{"compound": "MgSiO3 post-perovskite", "space_group": "Cmcm", "observed": "MgSiO3 (enstatite, Pbca): band gap = 8.8 eV (300 K, normal-incidence specular reflectance)", "method": "SCAN+rVV10", "calculated direct band gap [eV]": 6.043}
{"compound": "orthorhombic Al₅P₂As₂Sb", "space_group": "No. 44", "system": "external pressure of 4 GPa", "method": "GGA-PBEsol", "calculated direct band gap [eV]": 0.835}